{"compound": "CaPtGa₂ (010)", "space_group": "No. 63", "system": "5.0 Å thick film", "method": "r²SCAN+SOC", "E_vac − E_F [eV]": 2.9}
{"compound": "PtPd₃Bi₈", "space_group": "No. 148", "system": "neutral platinum-on-bismuth antisite (next to 1 Bi and 3 Pd), 24-atom host supercell, chemical potentials taken from the elemental phases", "method": "r²SCAN+SOC", "remark": "doubtful: it includes the strain energy of another functional's geometry", "defect formation enthalpy ΔH_f [eV]": 1.2}
{"compound": "Ba8La", "space_group": "I4/mmm", "system": "(100) surface, 19.0 Å film", "method": "HSE06", "E_vac − E_F [eV]": 2.3}
{"compound": "γ′-GaSe", "system": "2D slab, 2L", "measured": "GaSe (phase not stated): electron affinity 3.35 eV", "method": "TASK", "electron affinity χ [eV]": 3.0}
{"compound": "Cs6BiSbTe6", "space_group": "R3m", "method": "TASK", "conduction-band effective mass [m₀]": 0.65}
{"compound": "wurtzite GaP", "space_group": "P63mc", "system": "Ta substituting for Ga, 1 in 18", "method": "r²SCAN", "total magnetization of the cell [μ_B]": 1.999, "maximum local spin moment [μ_B]": 1.084}
{"compound": "Cd₄SSe₃", "space_group": "No. 12", "system": "neutral vacancy on the sulfur sublattice, 32-atom host supercell, chemical potentials taken from the elemental phases", "method": "PET-OMAD-S (machine-learned potential)", "defect formation enthalpy ΔH_f [eV]": 1.8}
{"compound": "Nb₈Fe", "space_group": "No. 69", "method": "MACE-MPA-0 (machine-learned potential)", "remark": "without LO-TO splitting", "maximum zone-center phonon frequency (no LO-TO splitting) [cm⁻¹]": 207}
{"compound": "RuSn₂ (100)", "space_group": "No. 140", "system": "6.4 Å thick film", "method": "PBEsol", "surface energy [J/m²]": 1.1}
{"compound": "BaLaTe2", "space_group": "R-3m", "method": "r²SCAN+SOC", "remark": "doubtful: it includes the strain energy of another functional's geometry", "E_form [eV atom⁻¹]": -1.9}
{"compound": "NbMoCN", "space_group": "No. 187", "system": "titanium atom occupying a molybdenum lattice site, sublattice concentration 1/8", "method": "PET-OMat-S (machine-learned potential)", "ΔE_sub [eV]": -1.6}
{"compound": "AuSn5P4", "space_group": "I4/mmm", "method": "PBEsol", "V/N [Å³ per atom]": 21}
{"compound": "RuCuAl₄", "system": "(100)-oriented film, about 12 Å thick, with gallium in place of the outermost aluminum", "method": "PBEsol", "E_vac − E_F [eV]": 4.3}
{"compound": "InAlBP₃", "space_group": "No. 31", "method": "r²SCAN", "V/N [Å³ per atom]": 19}
{"compound": "YInSnBr6", "space_group": "P312", "system": "neutral Sn interstitial, 27-atom cell, from the pure elements", "method": "HSE06", "defect formation enthalpy ΔH_f [eV]": 1.7}
{"compound": "PrTlMo₂O₈", "space_group": "No. 126", "method": "PBEsol", "maximum local spin moment [μ_B]": 1.850}
{"compound": "LaZrSi (100)", "space_group": "No. 129", "system": "8.5 Å thick film", "method": "HSE06", "remark": "doubtful: it includes the strain energy of another functional's geometry", "surface energy [J/m²]": 1.2}
{"compound": "Co₂AgSn₄ (101̄1)", "space_group": "No. 166", "system": "3.6 Å thick film", "method": "r²SCAN", "surface energy [J/m²]": 0.9}
{"compound": "Rb₈Na₄Bi₃As", "space_group": "No. 44", "method": "LDA", "remark": "doubtful: it includes the strain energy of another functional's geometry", "E_form [eV atom⁻¹]": -0.4}
{"compound": "SnPt₃Se₈", "space_group": "No. 12", "system": "antimony atom occupying a platinum lattice site (site 1 of 2), sublattice concentration 1/6", "method": "optB88-vdW", "ΔE_sub [eV]": 1.0}
{"compound": "LaAuAs (112̄0)", "space_group": "No. 156", "system": "8.8 Å thick film", "method": "HISS", "mean density of states in a window of roughly ±0.2 eV centred on E_F [states/eV per atom]": 0.230}
{"compound": "HgZn3STe3", "space_group": "P3m1", "method": "HSE06", "conduction-band effective mass [m₀]": 0.11}
{"compound": "TaPt₂ (001)", "space_group": "No. 62", "system": "17.0 Å thick film", "method": "mBEEF", "E_vac − E_F [eV]": 4.3}
{"compound": "Y2GeCl2", "space_group": "P-3m1", "system": "sheet, 1 layer", "method": "r²SCAN+rVV10", "energy of cleavage [J/m²]": 0.2}
{"compound": "MgPbSnSe₃ (112̄0)", "space_group": "No. 156", "system": "8.3 Å thick film", "method": "WC", "ionisation energy [eV]": 4.8}
{"compound": "Sc₂BiSbS₄", "space_group": "No. 5", "method": "vdW-DF-C09", "E_form [eV atom⁻¹]": -1.4}
{"compound": "Mg₂HfZn₃", "system": "(101)-oriented film, slab thickness ca. 12 Å, Miller indices {310} in the underlying cubic lattice, Li substitution at the outermost Mg positions", "method": "HSE06", "E_vac − E_F [eV]": 3.6}
{"compound": "HfTi2C2", "space_group": "R-3m", "system": "(11-20) surface, 6.3 Å film", "method": "r²SCAN", "mean density of states in a window of roughly ±0.2 eV centred on E_F [states/eV per atom]": 0.770}
{"compound": "Zr₄PtCu", "system": "(100)-oriented film, thickness t ≈ 10 Å", "method": "HSE06", "E_vac − E_F [eV]": 3.3}
{"compound": "CaMgCu", "space_group": "No. 157", "system": "gold atom occupying a copper lattice site (next to 3 Ca and 6 Mg), sublattice concentration 1/18", "method": "PBEsol", "ΔE_sub [eV]": -1.5}
{"compound": "Cu₃PS₄", "space_group": "No. 215", "system": "neutral vacancy on the phosphorus sublattice, 32-atom simulation cell", "method": "LDA", "mean density of states in a window of roughly ±0.4 eV centred on E_F [states/eV per atom]": 0.529}
{"compound": "scheelite-type LuVO₄ (101)", "space_group": "No. 88", "system": "4.5 Å thick film", "method": "HSE06", "mean nearest-neighbour distance [angstrom]": 1.770, "film thickness (nucleus to nucleus) [angstrom]": 4.082, "shortest interatomic distance [angstrom]": 1.665}